Formula & Method & Distance to the nearest Se atom (at the easiest hop's saddle) [Å] & Height above the clean surface's outermost atom (at the easiest hop's saddle) [Å] & Bader charge (at the easiest hop's saddle) [e] & Magnitude of its Hirshfeld spin moment (at the easiest hop's saddle) [μB] \\
\hline
lone hydrogen adatom on monolayer MoSe$_{2}$ & r2SCAN+rVV10 & 1.76 & -0.32 & -0.05 & 0.02 \\